hexagonal GaN, (Fe_Ga–P_N) defect complex, charge +1, spin 2, about C3v symmetry, nucleus: Ga with 4 N at 1.94 to 1.96 Å, 3.24 Å from the atom with the most spin, mean of 6 alike by HSE06 (remark: may be spin-contaminated; the isotropic part lacks core polarization) → gallium-69 hyperfine parameter along the principal axis of weakest coupling 8.35 MHz, gallium-69 hyperfine parameter along the principal axis of second-strongest coupling 9.12 MHz, ⁶⁹Ga A-tensor eigenvalue of largest magnitude 13.2 MHz